First-principles data

Compound & Symmetry & System & Theory & E_f [eV/atom] & measured \\
\hline
MgSe (magnesium selenide) & Pnma, orthorhombic & no spin & r2SCAN+rVV10 & -1.39 & MgSe (phase not stated): formation enthalpy -65.2 kcal/mol (298 K) \\
Ca4GaGe & P4/mmm & - & r²SCAN & -0.49 & - \\
Hf₄TlGaPbN₂ & Pmn2₁, orthorhombic & - & r²SCAN & -0.94 & - \\
La₄NiBi₃S & R3m, rhombohedral & - & r2SCAN+rVV10 & -1.33 & - \\
ZnSi₅P & P3̄m1, trigonal & - & r2SCAN+rVV10 & -0.07 & - \\
marcasite-type NiSe2 & Pnnm & - & r2SCAN+rVV10 & -0.34 & NiSe2 (Pa-3): formation enthalpy -26 kcal/mol (298 K) \\
Fe(SO4)F & C2/c & - & HSE06 & -1.74 & - \\
Fe6SnGe & P-6m2 & - & r²SCAN & 0.04 & - \\
GdAl₃₁O₄₈ & P1, triclinic & - & r²SCAN & -3.19 & - \\
ordered BeTe₀.₇₅Se₀.₂₅ & I4̄2m, tetragonal & - & r²SCAN & -0.56 & - \\
ordered Hg₀.₈Cd₀.₂Te₀.₂Se₀.₈ & I4̄m2, tetragonal & - & r2SCAN+rVV10 & -0.31 & - \\
Ni₂PdPt₂ & R3̄m, rhombohedral & - & r²SCAN & -0.07 & - \\